Simulation summary

When Si: silicon with 2 B and 1 F added, and 1 Si removed, in charge state −1, structure 69005c is calculated with PBEsol, the energy from the start is -1.47 eV.